DFT results

Task: estimate the PBEsol result for Ti4Co7Ge3Si3 (R3m) (-1% biaxial strain in the (0001) plane).
Answer: energy relative to the unstrained structure 3.417 meV/atom and average of the two in-plane principal stresses (tension taken as positive) -4.416 GPa

Q: What does Tersoff (force field) give for SiGe (P63mc) (-4.5% (0001) biaxial strain, out-of-plane dimension fixed)?
A: The energy relative to the unstrained structure is 65.55 meV/atom and the average of the two in-plane principal stresses (tension taken as positive) is -11.98 GPa.

Q: What does r²SCAN+rVV10 give for the erbium thallium telluride ErTlTe2 (R-3m)?
A: The highest spin magnetic moment among all atomic sites is 2.838 μ_B.

Task: estimate the PBEsol+D3(BJ) result for Cd3SeTe2 (P3m1).
Answer: cell volume per atom 30.7 A^3/atom

Task: estimate the r²SCAN result for AuPdIn (F-43m).
Answer: density of electronic states g(E) within roughly 0.2 eV on either side of the Fermi level 0.412 states/eV per atom and ⟨vF⟩ 10.14 10⁵ m/s

Q: What does PBEsol give for the hafnium tungsten nitride HfWN2 (P-6m2)?
A: The density of electronic states g(E) within roughly 0.2 eV on either side of the Fermi level is 0.332 states/eV per atom, the ⟨vF⟩ is 2.747 10⁵ m/s, the polycrystalline shear modulus in the Voigt-Reuss-Hill approximation is 165.8 GPa, the aggregate Young's modulus Y (VRH) is 424.4 GPa, the elastic modulus C11 is 578.4 GPa and the elastic modulus C12 is 208.7 GPa.

Task: estimate the PBEsol result for an ultrathin sheet of PbSeO3 (-1.5% in-plane biaxial strain).
Answer: mh* (harmonic average over directions) 2.338 m0, energy relative to the unstrained structure 1.347 meV/atom and average in-plane stress σ2D (+ tensile, − compressive) -0.381 N/m

Q: What does PBE give for Sr2PbTiO6 (P4mm) (+1% uniaxial strain along [100])?
A: The theoretical band gap is 0.92 eV.

Q: What does PBE give for the Mg-Zr-Bi compound MgZrBi2 (R-3m)?
A: The density of electronic states g(E) within roughly 0.2 eV on either side of the Fermi level is 0.471 states/eV per atom and the ⟨vF⟩ is 4.752 10⁵ m/s.

Q: What does PBEsol give for the bismuth titanium oxide BiTiO3 (Pm-3m) (4 GPa)?
A: The density of electronic states g(E) within roughly 0.2 eV on either side of the Fermi level is 0.440 states/eV per atom.

Task: estimate the PET-OMAD-S (machine-learned potential) result for the gallium aluminum phosphide GaAlP2 (R3m) (+3% [1-100] uniaxial strain).
Answer: energy relative to the unstrained structure 6.591 meV/atom and longitudinal stress in uniaxial tension (+) or compression (−) 3.504 GPa

Q: What does r²SCAN give for ScLaBiFeO6 (R3) (+0.75% [0001] uniaxial strain) (remark: not the ground state)?
A: The net magnetization is 0.50 μ_B/atom.